{"compound": "stibnite Sb₂S₃", "space_group": "Pnma, No. 62", "method": "LDA", "min. optical phonon freq. at Γ (imag. as negative) [cm⁻¹]": 27.73}
{"compound": "Zr₃S₂Se₄", "space_group": "P-3m1, No. 164", "system": "biaxially strained by +1% in the (0001) plane", "method": "r2SCAN+D3(BJ)", "min. optical phonon freq. at Γ (imag. as negative) [cm⁻¹]": 21.06}
{"compound": "beta-GaS", "space_group": "P6₃/mmc, No. 194", "method": "LDA", "min. optical phonon freq. at Γ (imag. as negative) [cm⁻¹]": 25.07}
{"compound": "InSbS4", "space_group": "P2/m", "system": "-1.5% uniaxial strain along [010]", "method": "HSE06+D3", "min. optical phonon freq. at Γ (imag. as negative) [cm⁻¹]": 72.79}